Computed values

crystal & case & functional & remark & result \\
\hline
methylated amorphous SiO2 (a model of SiOCH), with 2.8 Si-CH3 and 1.4 OH per nm² & reaction O-H* + SiCl4 → O-SiCl3* + HCl, 1.45 nm² cell & r2SCAN+rVV10 & this method missed its lab check on barriers; one patch of a glass that a learned potential made; the slab may have a lower form & activation barrier relative to the adsorbed state 1.03 eV; apparent barrier (transition state vs. separated reactants) 0.56 eV \\
otherwise Cl-covered Si(001)-2×1 with rebonded SB steps & reaction CH3* + H* → CH4(g) (recombinative desorption) at two neighbouring rebonded atoms at a step's foot (Si-CH3 and Si-H), 4.73 nm² cell & rev-vdW-DF2//r2SCAN+rVV10 & r2SCAN+rVV10 missed its lab check on barriers; a state with two lone dangling bonds may have a lower, spin-polarized form & activation energy barrier (E$_a$) 2.79 eV; reverse barrier from the adsorbed products 0.77 eV \\